r2SCAN run on InGaZnO4 (amorphous, low density, 5.24 g/cm³), In atom (bonded to 6 O; 3.83 Å from the defect) (the lower in coupling of 2 such) at an O vacancy holding one H (charge +1; as H on metal; the missing O was bonded to 2 In and 1 Zn; nearest metals In at 2.0 Å, In at 2.1 Å, Zn at 2.2 Å, Zn at 3.1 Å and Ga at 3.2 Å) (remark: such values missed their lab check, which had only other elements; a learned potential made the glass; the sign means little, as η is near 1) finished: indium-115 quadrupolar coupling C_Q = -82 MHz, EFG tensor asymmetry = 0.95